Task: estimate the PBEsol on r2SCAN geometries result for La on Hf's site (2.8 Å into the monoclinic HfO2(010) from the electrode's outer plane; nearest its centre are La at 0.0 Å, O at 2.3 Å and O at 2.3 Å) in a stack of monoclinic HfO2(010) between TiN(001) electrodes with 3.7 more O per nm² (remark: atoms' shifts narrowly missed their lab check; one small model of the interface).
Answer: initial-state contribution to the defect-induced N 1s binding-energy shift of an atom 2.9 Å from the defect's center 0.17 eV, initial-state contribution to the defect-induced O 1s binding-energy shift of an atom 3.1 Å from the defect's center 0.11 eV, initial-state contribution to the defect-induced Ti 2p binding-energy shift of an atom 3.2 Å from the defect's center -0.26 eV, initial-state contribution to the defect-induced Hf 4f binding-energy shift of an atom 3.4 Å from the defect's center -0.37 eV, initial-state contribution to the defect-induced O 1s binding-energy shift of an atom 3.4 Å from the defect's center -0.10 eV and initial-state contribution to the defect-induced Ti 2p binding-energy shift of an atom 3.4 Å from the defect's center -0.02 eV

Task: estimate the r2SCAN molecular dynamics result for the recoil ejection of N from the surface of free monolayer of h-BN (outermost surface N, 3-fold coordinated to B, kicked straight out along the normal, lateral cell area 4.06 nm², 0 K) (remark: not checked against measurements).
Answer: outward kinetic energy of the emitted nitrogen atom far from the surface, estimated for a recoil of 20.66 eV 1.25 eV, outward kinetic energy of the emitted nitrogen atom far from the surface, estimated for a recoil of 21.55 eV 3.14 eV and outward kinetic energy of the emitted nitrogen atom far from the surface, estimated for a recoil of 23.46 eV 6.11 eV

Q: What does transition-state theory with Eckart tunneling on ωB97M-V//ωB97X-D3(BJ) give for the gas-phase protolysis Sc(Me-amd)Cp2 + HCl → Sc(Me-amd)CpCl + CpH (Me-amd: N,N'-dimethylacetamidinate) (remark: this method missed its lab check on rates; a lower saddle may exist)?
A: The base-10 logarithm of the high-pressure-limit probability of reaction per collision at 100 °C is -10.5, the base-10 logarithm of the high-pressure-limit probability of reaction per collision at 200 °C is -9.3, the base-10 logarithm of the high-pressure-limit probability of reaction per collision at 300 °C is -8.5 and the base-10 logarithm of the high-pressure-limit probability of reaction per collision at 400 °C is -7.9.

Q: What does HSE06 ΔSCF on r2SCAN+rVV10 geometries give for a surface Si atom (bonded to 3 N, and to C and Mg of the adsorbate; 0.2 Å below the adsorbate-free surface's top heavy atom) beside reacted MgCp2 (split into C5H5Mg (on N and Si) and C5H5 (on Si)) on bare (0001)-oriented β-Si3N4 surface (adsorbed at an areal density of 0.67/nm²) (remark: its lab check passed, but had no case like this; the surface is metastable, as it has a lower form; other products may be lower)?
A: The BE(Si 2p3/2) relative to E_vac of the surface prior to adsorption (single-line experimental calibration) is 107.42 eV and the ΔBE(Si 2p3/2) vs. the substrate peak is 0.61 eV.

Task: estimate the rev-vdW-DF2 result for Ru(tmm)(CO)3 adsorbed on Ru(10-15) precovered with 2.4 tmm per nm² (1.69 nm² cell, tmm: trimethylenemethane) (remark: a ligand is bound by another atom than usual).
Answer: shortest Ru-Ru bond length at the adsorbate/surface interface 2.62 angstrom, minimum adsorbate–surface C–Ru distance 2.04 angstrom, minimum adsorbate–surface O–Ru distance 2.21 angstrom, maximum Ru-C bond length within the adsorbate 2.17 angstrom, d_max(C-C) within the adsorbate 1.46 angstrom and maximum C-O bond length within the adsorbate 1.28 angstrom

Task: estimate the PBEsol ΔSCF on HSE06 geometries result for a Zr atom (bonded to 6 O at 1.99 to 2.26 Å; 2.1 Å from the defect's centre; 4.1 Å into the orthorhombic Hf0.5Zr0.5O2 from the interface) at an O vacancy (charge 0; 5.9 Å into the orthorhombic Hf0.5Zr0.5O2 from the interface) in a stack of orthorhombic Hf0.5Zr0.5O2(100)/amorphous SiO2 stack (remark: atoms' shifts narrowly missed their lab check; one small model of the interface; the alloy is an ordered stand-in).
Answer: Zr 3d CLS referenced to the mean line inside the orthorhombic Hf0.5Zr0.5O2 without the defect -0.71 eV, ΔEIS(Zr 3d) relative to the mean line in defect-free o-Hf0.5Zr0.5O2 -0.21 eV and total minus initial-state Zr 3d binding-energy shift, both referenced to the average inside orthorhombic Hf0.5Zr0.5O2 without the defect -0.50 eV

Q: What does r2SCAN+rVV10//rev-vdW-DF2 give for solid Ti(C6H6NO)2(OiPr)2 (C6H6NO has SMILES Cc1cccc([O-])n1) (molecular crystal, SG P21/c, 8 f.u./primitive cell) (remark: the same calculation in rev-vdW-DF2 missed its lab check on differences between like compounds)?
A: The electronic energy change on sublimation (no vibrational terms) is 142.6 kJ mol⁻¹ and the ΔH_subl at 298 K (est., static energy less 2RT) is 137.6 kJ mol⁻¹.

Q: What does rev-vdW-DF2 give for an ordered monolayer of the phosphonic acid C11H23O3P (R-PO(OH)2 → RPO3H* + ½ H2, R = undec-10-enyl) on unmodified tantalum (110) (coverage 4.35 molecules nm⁻², 1 per surface cell) (remark: this kind of calculation missed its lab check)?
A: The coating thickness t (highest atom of the surface before coating to highest atom of the monolayer, H ignored) is 14.1 angstrom.